First-principles data

| Crystal | Space group | System | Theory | Remark | Result |
|---|---|---|---|---|---|
| SrPdH4 | Immm | +3% shear strain between [001] and [100] | vdW-DF2 | - | energy relative to the unstrained cell 0.099 meV/atom; shear stress 0.081 GPa |
| InAl2 | R-3m, No. 166 | - | HSE06 | without LO-TO splitting | top optical phonon 249 cm⁻¹ |